Calculated properties

Q: What does HSE06 hybrid DFT give for Cr3Co6In2Ga [Immm] (remark: doubtful)?
A: The formation energy referenced to the Fm-3m phases of CrCo2In and CrCo2Ga is 7.522 meV/atom.